Computed values

At the DFT (PBE) level, Sn2ZrTiO6 (space group Pmm2) shows a distance from Ti to its farthest first-shell neighbor of 1.717 Å.
According to DFT (PBE), GeSiTi (space group F222, no. 22) (-2% uniaxial strain parallel to [001]) has a distance from Ti to its farthest first-shell neighbor of 2.862 Å and a mean transverse strain ε_trans of 0.401 %.